Calculated properties

Calculations on a Si atom (bonded to 3 O at 1.64 to 1.69 Å and 1 S at 2.00 Å; bonded to the added S; 3.1 Å into the amorphous SiO2 from the interface) at a Si dangling bond (backed by three O) with added S (charge -1; 2.9 Å into the amorphous SiO2 from the interface) in a stack of SiO2-covered Si(001) with PBEsol ΔSCF on HSE06 geometries (remark: atoms' shifts narrowly missed their lab check; one small model of the interface; the frozen core made Si's shifts 12% too large in test molecules) yield a core-level Si 2p binding-energy shift (relative to the same atom without the defect) of -1.46 eV, an initial-state part of the Si 2p shift (relative to the same atom without the defect) of -1.07 eV and a final-state (screening) part of the Si 2p shift (relative to the same atom without the defect) of -0.39 eV. Calculations on a Si atom (bonded to 4 O at 1.57 to 1.78 Å; 1.9 Å from the defect's centre; 5.1 Å into the amorphous SiO2 from the interface) at an O vacancy (charge +2; 5.7 Å into the amorphous SiO2 from the interface) in a stack of amorphous SiO2 on amorphous InGaZnO4 (model 2) with PBEsol ΔSCF on HSE06 geometries (remark: atoms' shifts narrowly missed their lab check; one small model of the interface; atoms move off their sites; the frozen core made Si's shifts 12% too large in test molecules) yield a core-level Si 2p binding-energy shift (relative to the same atom without the defect) of 2.12 eV, an initial-state part of the Si 2p shift (relative to the same atom without the defect) of 2.25 eV and a final-state (screening) part of the Si 2p shift (relative to the same atom without the defect) of -0.13 eV. With HSE06 ΔSCF, we obtain for a Si atom (bonded to 1 P at 2.34 Å, 2 Si at 2.35 to 2.36 Å and 1 Ge at 2.45 Å; bonded to the added P; 0.8 Å into the Si0.75Ge0.25 from the interface) at a Si dangling bond (backed by two O and one Si) with P in place of the Si (charge 0; 1.5 Å into the amorphous SiO2 from the interface) in a stack of SiO2 on Si0.75Ge0.25(110) strained to Si (remark: atoms' shifts narrowly missed their lab check; one small model of the interface; the frozen core made Si's shifts 12% too large in test molecules) a core-level Si 2p binding-energy shift (relative to the same atom without the defect) of 0.09 eV. With r2SCAN ΔSCF on HSE06 geometries, we obtain for a Si atom (bonded to 4 C at 1.91 to 2.01 Å; 2.8 Å from the defect's centre; 1.1 Å into the 4H-SiC from the interface at the C face (000-1) of 4H-SiC) at an O vacancy (charge 0; 0.7 Å into the amorphous SiO2 from the interface at the C face (000-1) of 4H-SiC) in a stack of 4H-SiC/SiO2 heterostructure formed on the polar faces (remark: atoms' shifts narrowly missed their lab check; one small model of the interface; the frozen core made Si's shifts 12% too large in test molecules) a core-level Si 2p binding-energy shift (relative to the same atom without the defect) of 0.38 eV.